{"compound": "MgTa₅Ru₆", "space_group": "Immm", "system": "99Ru Mössbauer effect", "method": "r2SCAN", "mean isomer shift δ with respect to metallic ruthenium [mm/s]": -0.09}
{"compound": "Y₂Ru₃Ge₅", "space_group": "Ibam", "system": "99Ru Mössbauer effect", "method": "r2SCAN", "mean isomer shift δ with respect to metallic ruthenium [mm/s]": -0.44}
{"compound": "CaYRu₂In₄", "space_group": "Amm2", "system": "99Ru Mössbauer effect", "method": "r2SCAN", "mean isomer shift δ with respect to metallic ruthenium [mm/s]": -0.41}
{"compound": "Ta₄NbRu₅", "space_group": "P4/mmm", "system": "99Ru Mössbauer effect", "method": "r2SCAN", "mean isomer shift δ with respect to metallic ruthenium [mm/s]": 0.01}
{"compound": "YRu6P4", "space_group": "P-6m2", "system": "99Ru Mössbauer spectrum", "method": "r2SCAN", "mean isomer shift δ with respect to metallic ruthenium [mm/s]": -0.44}
{"compound": "HfNbRu₂", "space_group": "Pmma", "system": "99Ru Mössbauer effect", "method": "r2SCAN", "mean isomer shift δ with respect to metallic ruthenium [mm/s]": -0.04}
{"compound": "Sc₆Ru₅Ir", "space_group": "Immm", "system": "99Ru Mössbauer effect", "method": "r2SCAN", "mean isomer shift δ with respect to metallic ruthenium [mm/s]": -0.14}
{"compound": "Nb₅Ru₆Cu", "space_group": "Immm", "system": "99Ru Mössbauer effect", "method": "r2SCAN", "mean isomer shift δ with respect to metallic ruthenium [mm/s]": -0.05}
{"compound": "W3Ru3Ir2", "space_group": "Pmmm", "system": "99Ru Mössbauer spectrum", "method": "r2SCAN", "mean isomer shift δ with respect to metallic ruthenium [mm/s]": -0.04}
{"compound": "TiTa₂Ru₅B₂", "space_group": "P4/mbm", "system": "99Ru Mössbauer effect", "method": "r2SCAN", "mean isomer shift δ with respect to metallic ruthenium [mm/s]": -0.11}
{"compound": "Rb8Ru3O8", "space_group": "C2/m", "system": "99Ru Mössbauer spectrum", "method": "r2SCAN+rVV10", "mean isomer shift δ with respect to metallic ruthenium [mm/s]": 0.37}
{"compound": "Nb₂Ru₃Sn", "space_group": "Cmmm", "system": "99Ru Mössbauer effect", "method": "r2SCAN", "mean isomer shift δ with respect to metallic ruthenium [mm/s]": -0.26}
{"compound": "MoRu3", "space_group": "Pmm2", "system": "99Ru Mössbauer spectrum", "method": "r2SCAN", "mean isomer shift δ with respect to metallic ruthenium [mm/s]": 0.04}
{"compound": "Sc4HfRu5", "space_group": "P4/mmm", "system": "99Ru Mössbauer spectrum", "method": "r2SCAN", "mean isomer shift δ with respect to metallic ruthenium [mm/s]": -0.11}
{"compound": "Zr₄Ru₇P₆", "space_group": "Im-3m", "system": "99Ru Mössbauer effect", "method": "r2SCAN", "mean isomer shift δ with respect to metallic ruthenium [mm/s]": -0.36}
{"compound": "Ba₂Ti₃Ru₄O₁₈", "space_group": "P2₁/c", "system": "99Ru Mössbauer effect", "method": "r2SCAN", "mean isomer shift δ with respect to metallic ruthenium [mm/s]": 0.05}